bare CoSi2(111), ending in a Si-Co-Si trilayer, ordered monolayer of the carboxylic acid C9H18O2 (R-COOH → RCOO* + ½ H2, R = octyl), 5.47 molecules per nm², 2 per cell by r2SCAN+rVV10 on rev-vdW-DF2 geometries (remark: this kind of calculation missed its lab check; such changes were mostly too negative; includes a rearrangement of the surface) → work-function modification Δϕ due to the coating -3.40 eV
bare m-HfO$_2$($\bar{1}$11) surface, ordered monolayer of the carboxylic acid C8H8O2 (R-COOH → RCOO* + H*, R = benzyl, H* on a surface anion), 2.29 molecules per nm², 1 per cell by optB88-vdW on rev-vdW-DF2 geometries (remark: this kind of calculation missed its lab check; such changes were mostly too negative) → ΔWF upon coating (vacuum-level offset, band bending not included) -1.32 eV
unmodified RuO$_2$ (110) surface, ordered monolayer of the amine C4H11N (R-NH2 → RNH2*, R = butyl), 3.4 molecules per nm², 2 per cell by r2SCAN+rVV10 on rev-vdW-DF2 geometries (remark: this kind of calculation missed its lab check; r2SCAN+rVV10's magnetism here may be an artefact; such changes were mostly too negative; without spin, though the layer may be magnetic) → work-function modification Δϕ due to the coating -1.95 eV
bare TiN(100), ordered monolayer of the thiol C11H25NS (R-SH → RS* + ½ H2, R = 11-aminoundecyl), 3.74 molecules per nm², 1 per cell by r2SCAN+rVV10 on rev-vdW-DF2 geometries (remark: this kind of calculation missed its lab check; such changes were mostly too negative) → work-function modification Δϕ due to the coating 1.77 eV
clean Al(111), ordered monolayer of the carboxylic acid C9H18O2 (R-COOH → RCOO* + ½ H2, R = octyl), 4.84 molecules per nm², 1 per cell by optB88-vdW on rev-vdW-DF2 geometries (remark: this kind of calculation missed its lab check; such changes were mostly too negative; noisy by about 0.05 eV; a thicker slab binds a little more weakly) → work-function modification Δϕ due to the coating -1.86 eV
clean Ni(111), ordered monolayer of the phosphonic acid C11H23O3P (R-PO(OH)2 → RPO3H* + ½ H2, R = undec-10-enyl), 4.81 molecules per nm², 1 per cell by rev-vdW-DF2 (remark: this kind of calculation missed its lab check; such changes were mostly too negative) → work-function modification Δϕ due to the coating -0.93 eV
unmodified AlN (10$\bar{1}$0) surface, ordered monolayer of the phosphonic acid C6H2F5O3P (R-PO(OH)2 → RPO3H* + H*, R = pentafluorophenyl, H* on a surface anion), 3.24 molecules per nm², 2 per cell by optB88-vdW on rev-vdW-DF2 geometries (remark: this kind of calculation missed its lab check; such changes were mostly too negative; protons moved, so the layer isn't quite the equation's product) → ΔWF upon coating (vacuum-level offset, band bending not included) 2.32 eV
unmodified MgO (100) surface, ordered monolayer of the phosphonic acid C8H19O3P (R-PO(OH)2 → RPO3H* + H*, R = octyl, H* on a surface anion), 3.25 molecules per nm², 2 per cell by optB88-vdW on rev-vdW-DF2 geometries (remark: this kind of calculation missed its lab check; such changes were mostly too negative) → ΔWF upon coating (vacuum-level offset, band bending not included) 0.99 eV
clean Au(111), ordered monolayer of the sulfonic acid C8H18O3S (R-SO3H → RSO3* + ½ H2, R = octyl), 3.43 molecules per nm², 1 per cell by r2SCAN+rVV10 on rev-vdW-DF2 geometries (remark: this kind of calculation missed its lab check; such changes were mostly too negative; without the herringbone reconstruction) → work-function modification Δϕ due to the coating 0.82 eV
clean Rh(111), ordered monolayer of the phosphonic acid C8H19O3P (R-PO(OH)2 → RPO3H* + ½ H2, R = octyl), 4.02 molecules per nm², 1 per cell by optB88-vdW on rev-vdW-DF2 geometries (remark: this kind of calculation missed its lab check; such changes were mostly too negative; noisy by about 0.05 eV) → work-function modification Δϕ due to the coating -1.60 eV
clean rutile SnO$_2$(110), ordered monolayer of the amine C18H39N (R-NH2 → RNH2*, R = octadecyl), 4.66 molecules per nm², 2 per cell by BEEF-vdW on rev-vdW-DF2 geometries (remark: this kind of calculation missed its lab check; sensitive to the slab's thickness; such changes were mostly too negative; not every molecule is bonded to the surface) → ΔWF upon coating (vacuum-level offset, band bending not included) -2.19 eV
unmodified RuAl (110) surface, ordered monolayer of the alkyne C20H38 (R-C≡CH → RCC* + ½ H2, R = octadecyl), 3.19 molecules per nm², 2 per cell by BEEF-vdW on rev-vdW-DF2 geometries (remark: this kind of calculation missed its lab check; r2SCAN+rVV10's magnetism here may be an artefact; such changes were mostly too negative) → work-function modification Δϕ due to the coating -1.03 eV
bare La$_2$O$_3$(0001) in its hexagonal polymorph, ordered monolayer of the alcohol C10H5F17O (R-OH → RO* + H*, R = 1H,1H,2H,2H-perfluorodecyl, H* on a surface anion), 2.49 molecules per nm², 1 per cell by r2SCAN+rVV10 on rev-vdW-DF2 geometries (remark: this kind of calculation missed its lab check; such changes were mostly too negative; includes a rearrangement of the surface) → ΔWF upon coating (vacuum-level offset, band bending not included) -1.05 eV
clean Ir(111), ordered monolayer of the sulfonic acid C18H38O3S (R-SO3H → RSO3* + ½ H2, R = octadecyl), 5.24 molecules per nm², 1 per cell by optB88-vdW on rev-vdW-DF2 geometries (remark: this kind of calculation missed its lab check; such changes were mostly too negative; noisy by about 0.05 eV) → work-function modification Δϕ due to the coating -3.42 eV
clean wurtzite ZnO(10$\bar{1}$0), ordered monolayer of the amine C8H19N (R-NH2 → RNH2*, R = octyl), 4.47 molecules per nm², 3 per cell by rev-vdW-DF2 (remark: this kind of calculation missed its lab check; such changes were mostly too negative) → ΔWF upon coating (vacuum-level offset, band bending not included) -2.60 eV
clean Pt(111), ordered monolayer of C6H6O (R-OH → RO* + ½ H2, R = phenyl), 5 molecules per nm², 2 per cell by rev-vdW-DF2 (remark: this kind of calculation missed its lab check; such changes were mostly too negative) → work-function modification Δϕ due to the coating -1.70 eV
unmodified GaN (10$\bar{1}$0) surface, ordered monolayer of the carboxylic acid C12H22O2 (R-COOH → RCOO* + H*, R = undec-10-enyl, H* on a surface anion), 2.43 molecules per nm², 2 per cell by rev-vdW-DF2 (remark: this kind of calculation missed its lab check; such changes were mostly too negative) → ΔWF upon coating (vacuum-level offset, band bending not included) -1.13 eV
clean Ag(111), ordered monolayer of the phosphonic acid C18H39O3P (R-PO(OH)2 → RPO3* + H2, R = octadecyl), 4.63 molecules per nm², 1 per cell by BEEF-vdW on rev-vdW-DF2 geometries (remark: this kind of calculation missed its lab check; such changes were mostly too negative) → work-function modification Δϕ due to the coating 0.75 eV